Simulation summary

formula, space group, system, functional, remark, result
interstitial hydrogen in amorphous indium gallium magnesium oxide (In:Ga:Mg = 1:1:1), -, "O-In3Ga1 sites, averaged", DFT (r2SCAN), a learned potential made the glass; not checked against measurements, "energy relative to the mean O site, charge state +1 0.22 eV"
hexagonal MoC, "P-6m2, hexagonal", gold interstitial migration, RPBE on r2SCAN geometries, not checked against measurements, "in-plane migration barrier, (001) plane 2.33 eV; upper-bound activation energy for migration in three dimensions 3.45 eV; transition-state solution energy of Au, highest saddle, vs. elemental bulk Au 13.39 eV; energy of the true interstitial relative to the lowest-energy configuration, in which it occupies a host site 1.81 eV; direct interstitial hopping barrier (no intermediate substitutional configuration) 3.97 eV"
reaction Al(N(CH3)2)(acac)* → Al(acac)* + N(CH3)2* on Al-terminated NiAl(100), -, acac: acetylacetonate, optB88-vdW//rev-vdW-DF2, the same calculation in rev-vdW-DF2 missed its lab check, energy barrier for the surface reaction from the adsorbed initial state 0.90 eV
a shorted capacitor of tetragonal (P4mm) PbZr0.5Ti0.5O3 (001) between TiN(001) electrodes, -, "16 cation planes thick, ending in (Zr,Ti)O2 below and PbO above, ordered alloy, rock-salt TiN strained to fit the film, abrupt single-domain model", PBEsol with a finer k-mesh on r2SCAN+rVV10 geometries, not checked against measurements; the electrode is strained by up to 5.5%, "energy asymmetry between the polar states, E(Pup) − E(P_down) 0.56 J/m²"
reaction Hf(cyclo[CCHCHCHCH])Cp(NH)* → Hf(cyclo[CCHCHCHCH])(Cp)* + NH* on Hf/N-terminated HfN(100), -, -, RPBE//rev-vdW-DF2, this method puts whole depositions too far uphill, "surface reaction energy ΔE, each adsorbate in its own cell 1.60 eV"
cubic Mo3Si, "Pm-3n, cubic", "N_i defect, NH3 and H2 partial pressures of 1 bar each, compound formation neglected", RPBE on rescaled r2SCAN geometries, not checked against measurements, base-10 logarithm of the solid solubility of nitrogen at 100 °C in atoms per matrix atom -40.2; base-10 logarithm of the solid solubility of nitrogen at 400 °C in atoms per matrix atom -21.4; base-10 logarithm of the solid solubility of nitrogen at 800 °C in atoms per matrix atom -12.5
CdTe, -, "Ge_Cd defect, total spin moment of 1 μB in the +1 charge state and 0 μB in the 0 charge state", DD-r2SCAN, "such barriers missed their lab check, and real ones can be far lower", "nonradiative electron capture barrier in the Marcus approximation, charge state +1 before capture 0.36 eV; ΔEb for hole capture, q = 0 (classical, from potential energy curves along the configuration coordinate) 0.39 eV; Marcus activation energy for hole capture by the defect in charge state 0 0.26 eV"
Ge(111) with one H on each top Ge atom, -, "etch step (*Ge)GeH2F + H(g) → *Ge• + GeH3F(g) (H• breaking the last Ge-Ge back bond), 1.25 nm^2 surface supercell", rev-vdW-DF2//r2SCAN+rVV10, not checked against measurements, "E_ads of the reactant prior to reaction (more negative = stronger binding) -0.04 eV; reaction energy ΔE = E(separated products) − E(separated reactants) -1.17 eV; ΔE from separated reactants to adsorbed products, prior to desorption -1.37 eV; desorption energy of the gaseous reaction product 0.21 eV"